Calculated properties

DFT-r2SCAN run on Zr2RuSb2 in Pn-3m finished: formation energy = -0.48 eV/atom